According to PET-OMat-S (machine-learned potential), PtRu2NiGe4 in Pm, monoclinic has a shear modulus (Hill average) of 59.39 GPa, a Young's modulus (Hill average) of 157.4 GPa, a Poisson's ratio (Hill average) of 0.325, a longitudinal speed of sound in a polycrystal of 4.746 km/s, a transverse speed of sound in a polycrystal of 2.416 km/s and an elastic Debye temperature of 325.2 K.